Computed values

According to r2SCAN+rVV10 with HSE06 band edges, a Br(Se) center in GeAsSe (space group Pnna) (remark: further charges may be stable) has a (+1/-1) transition level above the valence band of 1.50 eV and a (+1/-1) transition level below the conduction band of 0.77 eV. According to r2SCAN+rVV10 with HSE06 band edges, a F(Se) center in AgGaP2Se6 (space group P-31c) has a (+1/-1) transition level above the valence band of 0.72 eV and a (+1/-1) transition level below the conduction band of 0.64 eV.